Simulation summary

Li₃Al [Pm-3m] was studied in r2SCAN, where its middle principal plasma frequency normalised by the highest equals 1, its solar absorptance αs (flat surface) equals 14 %, its visible light transmittance of a film 10 nm thick equals 45 %, its localised surface plasmon Q factor (−ε1/ε2) for 633 nm light equals 3.23, its reflectivity R(λ = 633 nm) equals 88 % and its reflectance difference between polarizations at 633 nm equals 0 points.
ScTe3 [Cmcm] was studied in r2SCAN+rVV10, where its middle principal plasma frequency normalised by the highest equals 0.94, its solar absorptance αs (flat surface) equals 42 %, its visible light transmittance of a film 10 nm thick equals 39 %, its localised surface plasmon Q factor (−ε1/ε2) for 1064 nm light equals 1.90, its reflectivity R(λ = 1064 nm) equals 69 % and its reflectance difference between polarizations at 1064 nm equals 60 points.
Within r2SCAN, Li₄ScZn₁₂Al₁₂ [I-43m] is found to have a middle principal plasma frequency normalised by the highest of 1, a solar absorptance αs (flat surface) of 27 %, a visible light transmittance of a film 10 nm thick of 9 %, a localised surface plasmon Q factor (−ε1/ε2) for 250 nm light of 2.60, a reflectivity R(λ = 250 nm) of 80 % and a reflectance difference between polarizations at 250 nm of 0 points.
C49 HfSi₂ [Cmcm] was studied in r2SCAN, where its middle principal plasma frequency normalised by the highest equals 0.92, its solar absorptance αs (flat surface) equals 46 %, its visible light transmittance of a film 10 nm thick equals 18 %, its localised surface plasmon Q factor (−ε1/ε2) for 633 nm light equals 0.00, its reflectivity R(λ = 633 nm) equals 53 % and its reflectance difference between polarizations at 633 nm equals 3 points.
Zr₃N₂ [Pnma] was studied in r2SCAN, where its middle principal plasma frequency normalised by the highest equals 0.78, its solar absorptance αs (flat surface) equals 42 %, its visible light transmittance of a film 10 nm thick equals 22 %, its localised surface plasmon Q factor (−ε1/ε2) for 532 nm light equals 0.13, its reflectivity R(λ = 532 nm) equals 56 % and its reflectance difference between polarizations at 532 nm equals 6 points.
Within r2SCAN, Ti5NbC6 [C2/m] is found to have a middle principal plasma frequency normalised by the highest of 0.99, a solar absorptance αs (flat surface) of 51 %, a visible light transmittance of a film 10 nm thick of 25 %, a localised surface plasmon Q factor (−ε1/ε2) for 633 nm light of 0.00, a reflectivity R(λ = 633 nm) of 46 % and a reflectance difference between polarizations at 633 nm of 0 points.
Ho2PdGe6 [Amm2] was studied in r2SCAN, where its middle principal plasma frequency normalised by the highest equals 0.90, its solar absorptance αs (flat surface) equals 38 %, its visible light transmittance of a film 10 nm thick equals 22 %, its localised surface plasmon Q factor (−ε1/ε2) for 633 nm light equals 0.12, its reflectivity R(λ = 633 nm) equals 61 % and its reflectance difference between polarizations at 633 nm equals 18 points.
Zr₅Al₄ [P6₃/mcm] was studied in r2SCAN, where its middle principal plasma frequency normalised by the highest equals 0.58, its solar absorptance αs (flat surface) equals 44 %, its visible light transmittance of a film 200 nm thick equals 0.00 %, its localised surface plasmon Q factor (−ε1/ε2) for 555 nm light equals 0.01, its reflectivity R(λ = 555 nm) equals 51 % and its reflectance difference between polarizations at 555 nm equals 3 points.